Computed values

Compound & Space group & Method & Remark & Energy of mixing from Ca2Sc3Se6 and Ca2Al3Se6 in the C2/m structure [meV/atom] \\
\hline
Ca2ScAl2Se6 & C2 & AM05 & doubtful: it includes the strain energy of another functional's geometry & 7.264 \\